Q: What does r²SCAN+rVV10 give for amorphous 60.4SnO₂·21.3ZnO·10.1In₂O₃·8.3Ga₂O₃ (remark: a learned potential made the glass)?
A: The harmonic cV at 100 K is 0.171 J/g·K, the harmonic cV at 150 K is 0.252 J/g·K, the harmonic cV at 200 K is 0.315 J/g·K, the harmonic cV at 250 K is 0.362 J/g·K, the harmonic cV at 300 K is 0.397 J/g·K and the harmonic cV at 400 K is 0.441 J/g·K.

Q: What does r²SCAN+rVV10 give for a-Si₀.₈₆Y₀.₁₄O₀.₃₉₇N₁.₀₂₂ (remark: a learned potential made the glass)?
A: The harmonic cV at 100 K is 0.179 J/g·K, the harmonic cV at 150 K is 0.311 J/g·K, the harmonic cV at 200 K is 0.429 J/g·K, the harmonic cV at 250 K is 0.532 J/g·K, the harmonic cV at 300 K is 0.617 J/g·K and the harmonic cV at 400 K is 0.745 J/g·K.

Q: What does r²SCAN+rVV10 give for amorphous 55GeO₂·45SiO₂ (remark: a learned potential made the glass; the cells have voids)?
A: The harmonic cV at 100 K is 0.236 J/g·K, the harmonic cV at 150 K is 0.348 J/g·K, the harmonic cV at 200 K is 0.439 J/g·K, the harmonic cV at 250 K is 0.514 J/g·K, the harmonic cV at 300 K is 0.575 J/g·K and the harmonic cV at 400 K is 0.665 J/g·K.

Q: What does r²SCAN+rVV10 give for amorphous 95.3SiO₂·4.7B₂O₃ (remark: a learned potential made the glass; the cells have voids)?
A: The harmonic cV at 500 K is 0.984 J/g·K and the harmonic cV at 600 K is 1.05 J/g·K.